Computed values

aqueous [Cu(C7H6N2)(H2O)2]⁺, distorted T-shaped, singlet, ligand bound by 1 ring N, protonated at ring N; ligand, in any protonation state: benzimidazole | ωB97M-V/SMD//B3LYP-D4 with no outer waters | Wiberg bond order of the Cu–N(ring) bond: 0.28 | minimum Cu–water Wiberg bond order: 0.06 | largest Cu–O(water) Wiberg bond index: 0.17
[Cu(C3H4N2)2(H2O)4]2+ in water, octahedral, doublet, ligand bound by 2 ring N, protonated at ring N ×2; ligand, in any protonation state: imidazole | ωB97M-V/SMD//B3LYP-D4 with no outer waters | Wiberg bond order of the Cu–N(ring) bond: 0.26 | minimum Cu–water Wiberg bond order: 0.05 | largest Cu–O(water) Wiberg bond index: 0.15